crystal	symmetry	system	functional	formation energy at the VBM for charge state 0 [eV]	formation energy at the VBM for charge state -1 [eV]
Ca5Sn2As6	Pbam	Al on Sn's site, in the growth that favours it most	r2SCAN+rVV10 with HSE06 band edges	0.30	0.31